Formula  Space group  Theory  Formation enthalpy [eV/atom]
cubic NaLiMgSi  F-43m  DFT-r2SCAN  -0.14